First-principles data

compound & symmetry & method & volume [Å³/atom] \\
\hline
rhombohedral K3Au3As2 & R-3m, #166 & LAK & 29.6 \\
monoclinic Ni3Pt5Pd6Al2 & C2, #5 & EAM (force field) & 14.1 \\
orthorhombic MgCdAgCu & F222, #22 & DFT (r2SCAN) & 16.9 \\
orthorhombic Zr3SiN & Cmcm, #63 & DFT (r2SCAN) & 16.6 \\
Y3RhPd2Ga3 & P-62m & MACE-MPA-0 (machine-learned potential) & 20.0 \\
monoclinic NbMoAs2 & Pc, #7 & DFT (PBEsol) & 16.5 \\
trigonal TaTi3Pt2Al6 & P3m1, #156 & DFT (PBEsol) & 15.3 \\
tetragonal VPd7 & I4/mmm, #139 & DFT (r2SCAN) & 14.6 \\